Simulation summary

B2PSb (space group R3m), (11-20) surface, 8.6 Å film
functional: vdW-DF-cx
calculated band-gap energy: 0.2 eV

Bi2SSe2 (space group #12)
functional: rVV10
remark: doubtful: the gap is so narrow that the bands may be crossed or inverted
calculated band-gap energy: 0.1 eV

MnIr2Co (space group I-4m2), (100) surface, 3.6 Å film
functional: PBEsol+DMFT
calculated band-gap energy: 0.0 eV

ThIrAl (space group #189)
functional: MS0
calculated band-gap energy: 0.0 eV

InCrO2(11-20) surface (space group #166), 9.0 Å thin film
functional: PBEsol
calculated band-gap energy: 0.0 eV

Rb2SiF6 (space group #225)
functional: optB88-vdW
calculated band-gap energy: 7.3 eV

CrIrCo2(001) surface (space group #63), 4.0 Å thin film
functional: r²SCAN
remark: doubtful
calculated band-gap energy: 0.0 eV

Mg2Pt3Pd8(010) surface (space group #2), 11.8 Å thin film
functional: HSE06
calculated band-gap energy: 0.0 eV

YNi2Ge, slab cut parallel to the (10-10) plane, thickness t ≈ 10 Å (ordered-cell indices), Co substitution at the outermost Ni sites
functional: r²SCAN
calculated band-gap energy: 0.0 eV

Nb10Ge7 (space group #162)
functional: r2SCAN+rVV10
calculated band-gap energy: 0.0 eV

Na3AsS4 (space group Pmn21)
functional: r²SCAN
calculated band-gap energy: 2.7 eV

Fe4Ni5, (100) film, about 11 Å thick ({110} on the underlying cubic axes)
functional: HISS
calculated band-gap energy: 0.0 eV

GaBiO4(100) surface (space group #65), 9.9 Å thin film
functional: HSE12
calculated band-gap energy: 0.3 eV

Ti2NbCo3 (space group Imma)
functional: r²SCAN
calculated band-gap energy: 0.0 eV

Y6AlSb2(10-10) surface (space group #189), 7.1 Å thin film
functional: HSEsol
calculated band-gap energy: 0.0 eV

NbCoSi (space group F-43m)
functional: HSE06
calculated band-gap energy: 1.6 eV

NbW8(100) surface (space group #139), 4.8 Å thin film
functional: HSE12
calculated band-gap energy: 0.0 eV

NbGaF6(001) surface (space group #225), 9.0 Å thin film
functional: HSE06
calculated band-gap energy: 4.3 eV

ZrTiCu, slab cut parallel to the (110) plane, thickness ≈ 9 Å
functional: HISS
calculated band-gap energy: 0.0 eV

Ba2LuScAu2Te6 (space group #12)
functional: HSE06
calculated band-gap energy: 0.9 eV

Lu2O3(0001) surface (space group #167), 4.9 Å thin film
functional: HISS
calculated band-gap energy: 3.7 eV
observed: bulk Lu2O3 (cubic, Ia-3): band gap = 5.8 eV

IrSnTe4 (space group #12)
functional: optB88-vdW
calculated band-gap energy: 0.0 eV

Mg5Y(101) surface (space group #123), 6.7 Å thin film
functional: r2SCAN+D3(BJ)
calculated band-gap energy: 0.0 eV

Zn2SiO4(100) surface (space group #121), 11.8 Å thin film
functional: HSE06
calculated band-gap energy: 4.1 eV
observed: bulk Zn2SiO4 (willemite, R-3): band gap = 5.4 eV